Simulation summary

Compound  Space group  System  Functional  Remark  Result
monoclinic (P21/c) Hf0.5Zr0.5O2 with Mg on 6.25% of the cation sites and Nb on 12.5% of the cation sites  -  stress-free, one quasi-random Hf13Zr13Nb4Mg2O64 cell  DFT-HSE06  not checked against measurements  calculated bandgap (counting any defect levels) 4.64 eV
HCO adsorbed on Al/Ru-terminated RuAl(110)  -  -  rev-vdW-DF2  this method missed its lab check  energy of formation from CH$_{4}$(g), H$_{2}$O(g) and H$_{2}$(g) 0.71 eV
cubic C  Fd$\bar{3}$m, No. 227  He interstitial at the Lomer dislocation, Burgers vector 1/2⟨110⟩, line along ⟨110⟩, glide plane (001), core structure: 5/7 ring, one defect per 10.1 Å of line  dielectric-dependent r2SCAN hybrid on r2SCAN geometries  the same calculation in r2SCAN missed its lab check in Si; the crystal between the cell's cores is strongly sheared  binding energy to the dislocation in charge state 0 (positive = attractive) 3.51 eV
the gas-phase oxygen transfer IrCl3 + N2O → IrOCl3 + N2  -  -  r2SCAN-D4//ωB97X-D3(BJ)  the same calculation in ωB97M-V missed its lab check on activation energies; strong spin-orbit coupling is left out; a far lower saddle may exist  ΔH‡(298 K) relative to separated reactants on the singlet surface 73.2 kJ mol⁻¹
wurtzite ZnO  P6$_{3}$mc, No. 186  rhenium on the zinc site, charge +2, spin 3/2, about Cs symmetry, nucleus: Zn with 4 O at 1.94 to 1.99 Å, 3.55 Å from the atom with the most spin, mean of 2 alike  DD-PBE0 on HSE06 geometries  -  ⁶⁷Zn electric quadrupole coupling e²qQ/h 13.6 MHz; spin density integrated over the atom's Voronoi cell 0.015 electrons
W(110) with no preadsorbed species  -  band of the bend of NH bonded to C and two W (mixed with the bend of CH bonded to two C and W; the lower in wavenumber of 2 such; 2 modes per cell) at the reacting site after the step aniline → NHPh* + H* (aniline dissociates at a bond to H), 1.1 nm² cell  rev-vdW-DF2  such values missed their lab check in r2SCAN+rVV10; the product may have lower forms  intensity-weighted band center in the harmonic approximation 618 1/cm
zircon-type HfSiO$_{4}$  -  cobalt on the hafnium site, in its lowest form at each charge  DD-r2SCAN  the supercell may bias an open shell's anisotropy; not checked against measurements  slope of defect formation energy vs. (001) biaxial tensile strain, charge state -2, Fermi level at VBM 2 meV/%; lowest slope of formation energy vs. tensile strain among defect orientations, uniaxial stress along [100], charge -2, Fermi level at the valence band maximum -6 meV/%; max ∂E$_{form}$/∂ε for [100] uniaxial stress, tension positive, maximum taken over orientations, charge state q = -2, ε$_{F}$ = VBM 8 meV/%
the reaction MoF5* → MoF4* + F* on Mo(110) precovered with 10.7 H per nm²  -  1.12 nm² cell  optB88-vdW//rev-vdW-DF2  the same calculation in rev-vdW-DF2 missed its lab check on clean surfaces' barriers  E$_{TS}$ relative to the gas-phase reactant -3.03 eV; ΔΔE_TS (covered − clean, each vs. gas phase) 0.97 eV
cubic Ir  Fm$\bar{3}$m, No. 225  antimony at a substitutional site  DFT-r2SCAN  -  Sb Bader charge 1.04 e; Sb site moment, m(Sb) 0 Bohr magnetons; nearest Sb–Ir separation 2.76 angstrom
O-substituted 3C-SiC (F-43m) at a doping level of 3.0×10²¹ atoms/cm³ (6.25% of Si lattice positions)  -  periodic array of neutral dopants, at the undoped r2SCAN lattice, site symmetry mm2, no spin-orbit coupling  TASK on r2SCAN geometries  not checked against measurements  calculated E$_{g}$ (undoped host) 1.990 eV
amorphous ternary oxide containing gallium and zinc in a mole ratio of 2 to 1  -  O atom (neighbours Ga at 1.85 Å (which has 4 O), Zn at 1.87 Å (3 O), Zn at 1.96 Å (4 O); 2.86 Å from the defect) at an O vacancy holding one H (charge +1; as H on metal; the missing O was bonded to 2 Ga and 1 Zn; nearest metals Ga at 2.1 Å, Zn at 2.4 Å, Ga at 2.5 Å, Ga at 2.6 Å and Zn at 3.2 Å)  HSE06 on r2SCAN geometries  such values missed their lab check; a learned potential made the glass  nuclear quadrupole coupling constant C_Q of ¹⁷O 6.07 MHz; asymmetry parameter of the nuclear quadrupole interaction 0.37
wurtzite-type ZnO with sodium substituted on 16.7% and yttrium on 16.7% of the cation sites  -  stress-free, one quasi-random Zn32Na8Y8O48 cell  DFT-HSE06  the same calculation in r2SCAN+rVV10 missed its lab check  basal-plane high-frequency permittivity ε$_{∞}$,11, 3 ∥ c 3.49; ε$_{∞}$,∥ 3.52
a single Y adatom on Fe(100)  -  -  transition-state theory on RPBE  the same calculation in r2SCAN+rVV10 missed its lab check on barriers; the prefactor is assumed, and may be tenfold off  rate constant k$_{ex}$(25 °C) per path for exchange with a surface atom 230 s⁻¹; rate constant k$_{ex}$(100 °C) per path for exchange with a surface atom 23000 s⁻¹; rate constant k$_{ex}$(250 °C) per path for exchange with a surface atom 4.4e+06 s⁻¹; rate constant k$_{ex}$(400 °C) per path for exchange with a surface atom 8.1e+07 s⁻¹
bare (111)-oriented copper surface  -  C atom (bonded to O and Co; one of 2 alike) of intact adsorbed Co2(CO)8, coverage 1.14 per nm²  r2SCAN on r2SCAN+rVV10 geometries  at best metastable, as a reacted form is lower; a charge-transfer final state, so the main line may lie higher  q$_{Bader}$(C) with the core hole (hole charge included) 0.39 e; increase in the adsorbate's Bader electron population with the core hole (an overestimate of the charge transfer) 0.98
zinc-blende InP  -  cadmium on the indium site complexed with a hydrogen interstitial, charge 0, C3v symmetry, local vibrational mode: the highest of 3 found about its light atoms, mainly a stretch of P-H  HSE06 at r2SCAN's lattice  -  vibrational wavenumber in the harmonic approximation using a cell with 64 sites and a single k point 2467 1/cm
m-ZrO$_{2}$  -  titanium on the zirconium site complexed with interstitial oxygen, charge +2, atom: Zr with 8 O at 2.08 to 2.69 Å, 2.7 Å from the defect  HSE06 ΔSCF on r2SCAN geometries  such values missed their lab check, which had only other elements  Zr 3d BE shift vs. pristine crystal 0.36 eV